Computed values

Zn2SeTe (P-4m2), -3.6% biaxial strain in the (001) plane by DFT (PBEsol) => strain component in the direction normal to (001) 4.157 %
ZnNaAs (P4/nmm), (001) in-plane biaxial strain of -2.25% by DFT (PBEsol) => strain component in the direction normal to (001) 1.429 %
InSc2N3 (I4/mmm), (001) in-plane biaxial strain of +0.75% by DFT (PBEsol) => strain component in the direction normal to (001) -0.537 %
Hf2Ge (I4/mcm), (001) in-plane biaxial strain of +1.5% by DFT (PBEsol) => strain component in the direction normal to (001) -0.926 %
Li2CN2 (I4/mmm), (001) in-plane biaxial strain of -3% by DFT (PBEsol) => strain component in the direction normal to (001) 1.841 %
rutile GeO2 (P42/mnm), (001) in-plane biaxial strain of -0.75% by DFT (PBEsol) => strain component in the direction normal to (001) 0.485 %
YNi2B2C (I4/mmm), -1% biaxial strain in the (001) plane by DFT (PBEsol) => strain component in the direction normal to (001) 1.039 %
OsO2 (P42/mnm), +3% biaxial strain in the (001) plane by DFT (PBEsol) => strain component in the direction normal to (001) -2.279 %
ScAlN2 (P4/nmm), +2.4% biaxial strain in the (001) plane by r2SCAN meta-GGA => strain component in the direction normal to (001) -1.462 %
SnPb2S2Se (I4/mmm), (001) in-plane biaxial strain of +1.5% by DFT (PBEsol) => strain component in the direction normal to (001) -0.295 %
ordered Sc0.5In0.5N (P4/mmm), (001) in-plane biaxial strain of -1% by DFT (PBEsol) => strain component in the direction normal to (001) 0.844 %
ZnCa2N2 (I4/mmm), (001) in-plane biaxial strain of +0.8% by DFT (PBEsol) => strain component in the direction normal to (001) -0.287 %
ordered CdS0.5Se0.5 (P-4m2), (001) in-plane biaxial strain of -1.6% by DFT (PBEsol) => strain component in the direction normal to (001) 2.303 %
MgHgS2 (P-4m2), -1% biaxial strain in the (001) plane by DFT (PBEsol) => strain component in the direction normal to (001) 1.575 %
CdTi (P4/nmm), (001) in-plane biaxial strain of +1% by DFT (PBEsol) => strain component in the direction normal to (001) -0.977 %
TiPbO3 (P4mm), (001) in-plane biaxial strain of +1% by DFT (PBEsol) => strain component in the direction normal to (001) -2.353 %
rutile SnO2 (P42/mnm), (001) in-plane biaxial strain of +1.5% by DFT (PBEsol) => strain component in the direction normal to (001) -0.998 %
B2 YZn (Pm-3m), +1% biaxial strain in the (001) plane by DFT (PBEsol) (remark: doubtful) => strain component in the direction normal to (001) -1.021 %
Al2InPAs2 (I-4m2), (001) in-plane biaxial strain of +0.75% by DFT (PBEsol) => strain component in the direction normal to (001) -0.832 %
ordered AlAs0.5Sb0.5 (P-4m2), (001) in-plane biaxial strain of +1% by DFT (PBEsol) => strain component in the direction normal to (001) -1.010 %
CuAu-ordered Ga2PAs (P-4m2), +0.75% biaxial strain in the (001) plane by DFT (PBEsol) => strain component in the direction normal to (001) -0.677 %
anatase TiO2 (I41/amd), +2% biaxial strain in the (001) plane by DFT (PBEsol) => strain component in the direction normal to (001) -2.774 %
TiSi2C3 (I-4m2), (001) in-plane biaxial strain of +3% by DFT (PBEsol) => strain component in the direction normal to (001) -2.706 %
PtNa2H4 (I4/mmm), (001) in-plane biaxial strain of -1% by DFT (PBEsol) => strain component in the direction normal to (001) 0.568 %
ordered CdS0.5Te0.5 (P-4m2), (001) in-plane biaxial strain of +0.75% by DFT (PBEsol) => strain component in the direction normal to (001) -1.091 %
GaBP2 (P-4m2), (001) in-plane biaxial strain of -0.5% by DFT (PBEsol) => strain component in the direction normal to (001) 0.325 %
rorisite (CaFCl) (P4/nmm), +1.5% biaxial strain in the (001) plane by DFT (PBEsol) => strain component in the direction normal to (001) -1.830 %
zincblende ZnS, (001) in-plane biaxial strain of -0.8% by DFT (PBEsol) (remark: doubtful) => strain component in the direction normal to (001) 0.972 %
B2AsSb (P-4m2), (001) in-plane biaxial strain of +2.4% by DFT (PBEsol) => strain component in the direction normal to (001) -1.394 %
ZnMg2O3 (I4/mmm), (001) in-plane biaxial strain of +2.25% by DFT (PBEsol) => strain component in the direction normal to (001) -1.675 %
L10 AlTi, (001) in-plane biaxial strain of -3% by DFT (PBEsol) => strain component in the direction normal to (001) 3.162 %
LiBSiO4 (I-4), (001) in-plane biaxial strain of +1.6% by DFT (PBEsol) => strain component in the direction normal to (001) -1.360 %